DFT results

LDA gives polar orthorhombic (Pca21) ZrO2 with Al on 12.5% of the cation sites and compensating vacancies on 3.12% of the O sites, with the dopants clustered on neighbouring sites (stress-free, Zr28Al4O62 cell, single domain, axis 1 the long one and 3 along the polarization as counted from fluorite) (remark: not checked against measurements) a stiffness tensor element c44 of 71 GPa, a stiffness tensor element c55 of 52 GPa and a stiffness tensor element c66 of 96 GPa.
rev-vdW-DF2 gives SiH2CH3 adsorbed on the CH2CHCH2-precovered Si-terminated NiSi2(111) surface (5.2 CH2CHCH2/nm²) (surface cell area 1.15 nm²) (remark: this method missed its lab check on clean surfaces; the surface itself rearranges; the layer has a lower arrangement that the search missed; the search may have missed a lower arrangement of the layer) a formation energy taking CH4(g), SiH4(g) and H2(g) as reference states of 0.17 eV and a change in E_ads with respect to the pristine surface (positive = less strongly bound) of 0.67 eV.
LAK ΔSCF on r2SCAN geometries predicts that an In atom (neighbours O at 2.10, 2.11, 2.17, 2.27 and 2.35 Å; H at 1.89 Å; nearest metal Ga at 3.16 Å; 1.89 Å from the defect) at an O vacancy holding one H (charge +1; as H on metal; the missing O was bonded to 3 In and 1 Ga; nearest metals In at 2.2 Å, In at 2.2 Å, In at 2.2 Å, Ga at 2.3 Å and Ga at 4.0 Å) in amorphous In-Ga oxide (In:Ga = 2:1) (remark: not checked against measurements; a learned potential made the glass; without the cell's charged background, about 0.2 eV higher per unit of positive charge) has an In 3d core-level binding energy shift relative to the In average in the defect-free film of 0.03 eV.
PBEsol ΔSCF on r2SCAN geometries predicts that the complex formed by an Y substitutional on Al and an Y substitutional on Al in α-Al2O3 (space group No. 167) (charge 0, atom: O with 2 Al at 1.81 to 1.94 Å and 2 Y at 2.06 to 2.22 Å, 2.1 Å from the defect) (remark: such values missed their lab check) has an O 1s XPS chemical shift relative to the defect-free host of -0.71 eV.
HSE06 ΔSCF predicts that a C atom (bonded to 1 P at 1.82 Å and 3 Si at 1.89 to 1.98 Å; bonded to the added P; 1.3 Å into the 4H-SiC from the interface at the Si face (0001) of 4H-SiC) at a Si dangling bond (backed by three C) with P in place of the Si (charge +1; spin moment 1 μB; 0.9 Å into the 4H-SiC from the interface at the Si face (0001) of 4H-SiC) in a stack of 4H-SiC slab with SiO2-covered polar surfaces (remark: atoms' shifts narrowly missed their lab check; one small model of the interface; the mean of any spin-split line) has a ΔE_B(C 1s) relative to the mean E_B inside the 4H-SiC without the defect of 1.56 eV.
LAK on r2SCAN geometries predicts that a Zn atom (bonded to 4 O; 3.71 Å from the defect) at interstitial H (charge -1; as H on metal; nearest metals In at 1.8 Å, In at 2.0 Å, Zn at 2.9 Å, Zn at 3.1 Å and In at 3.4 Å) in a-InZnO (In:Zn = 2:1) (remark: such values missed their lab check; a learned potential made the glass; usually not the lowest form at this charge) has a ⁶⁷Zn C_Q of 9.8 MHz.
HSE06 ΔSCF predicts that a Si atom (bonded to 3 O at 1.65 to 1.70 Å and 1 Si at 2.36 Å; 1.3 Å from the defect's centre; 1.5 Å into the amorphous SiO2 from the interface) at an O vacancy (charge -2; 0.4 Å into the amorphous SiO2 from the interface) in a stack of SiO2-covered Si3N4 (remark: atoms' shifts narrowly missed their lab check; one small model of the interface; the carrier is trapped on other atoms nearby; the frozen core made Si's shifts 12% too large in test molecules; includes this model's interface dipole) has a Si 2p core-level shift with respect to the mean binding energy in the interior of a-Si3N4 without the defect of -0.58 eV.
r2SCAN on HSE06 geometries predicts that the complex formed by a Mg substitutional on Si and a B substitutional on Si in 4H-SiC (4H polytype, charge 0, spin 3/2, on the quasi-cubic site of Si and the quasi-cubic site of Si, about C1 symmetry, nucleus: Si with 4 C at 1.85 to 1.88 Å, 5.08 Å from the atom with the most spin) (remark: the ground state is unsure) has a net unpaired spin inside the atomic Voronoi polyhedron of 0.001 electrons.